{"formula": "Ba4AsCl5", "sg": "Immm", "xc": "r2SCAN", "lowest optical-branch frequency at the BZ center (negative for an imaginary mode) [cm⁻¹]": 42.04, "average electronic part of the relative permittivity": 3.523, "mean long-wavelength refractive index": 1.877}
{"formula": "TiRhCuAl", "sg": "F-43m", "xc": "AM05", "lowest optical-branch frequency at the BZ center (negative for an imaginary mode) [cm⁻¹]": 121.3}
{"formula": "ZrIr2Zn", "sg": "P4/mmm", "case": "-1.5% biaxial strain in the (110) plane", "xc": "PET-OMat-S (machine-learned potential)", "lowest optical-branch frequency at the BZ center (negative for an imaginary mode) [cm⁻¹]": 115.7}
{"formula": "MgGa2GeN4", "sg": "Pmm2", "xc": "PET-MAD-S 1.6 (machine-learned potential)", "lowest optical-branch frequency at the BZ center (negative for an imaginary mode) [cm⁻¹]": 143.8, "lattice thermal conductivity at 300 K, averaged over x, y and z [W/mK]": 61.98, "average κL at 300 K (isotopically pure) [W/mK]": 66.96}
{"formula": "Nb3WSn2", "sg": "Amm2", "xc": "PET-OMat-S (machine-learned potential)", "lowest optical-branch frequency at the BZ center (negative for an imaginary mode) [cm⁻¹]": 90.96}
{"formula": "Al3NPAs", "sg": "P3m1", "xc": "r2SCAN", "lowest optical-branch frequency at the BZ center (negative for an imaginary mode) [cm⁻¹]": 53.87}
{"formula": "Nb5Ni", "sg": "Cmmm", "case": "+2% biaxial strain in the (001) plane", "xc": "MACE-MPA-0 (machine-learned potential)", "lowest optical-branch frequency at the BZ center (negative for an imaginary mode) [cm⁻¹]": 83.11}
{"formula": "ScNi5", "sg": "F-43m", "case": "+0.8% biaxial strain in the (111) plane", "xc": "PET-OMAD-S (machine-learned potential)", "lowest optical-branch frequency at the BZ center (negative for an imaginary mode) [cm⁻¹]": 98.75}
{"formula": "TiPt5", "sg": "Cmmm", "case": "on the lattice of TiRu5", "xc": "HSE06", "lowest optical-branch frequency at the BZ center (negative for an imaginary mode) [cm⁻¹]": 106.7}
{"formula": "CdAl2S4", "sg": "R-3m", "case": "on the lattice of MgAl2S4", "xc": "MACE-MPA-0+D3(BJ) (machine-learned potential)", "lowest optical-branch frequency at the BZ center (negative for an imaginary mode) [cm⁻¹]": 48.12}
{"formula": "YCu4Ag", "sg": "F-43m", "xc": "GAM", "lowest optical-branch frequency at the BZ center (negative for an imaginary mode) [cm⁻¹]": 114.1}
{"formula": "MoC (molybdenum monocarbide)", "sg": "Cmcm", "case": "at 4 GPa", "xc": "r2SCAN", "lowest optical-branch frequency at the BZ center (negative for an imaginary mode) [cm⁻¹]": 136.9}